## ReCO4N3H6 (space group P-1)
r²SCAN+rVV10 shifted to the HSE06 gap results
long-wavelength refractive index: 1.80
optical dielectric constant: 3.23
refractive index at 589 nm: 1.83
Δn(λ → ∞): 0.119
589 nm birefringence: 0.125
ν_d: 33

## KNaAmNbO5 (space group P4/nmm)
r²SCAN shifted to the HSE06 gap results
long-wavelength refractive index: 1.85
optical dielectric constant: 3.42
refractive index at 589 nm: 1.88
Δn(λ → ∞): 0.023
589 nm birefringence: 0.029
ν_d: 43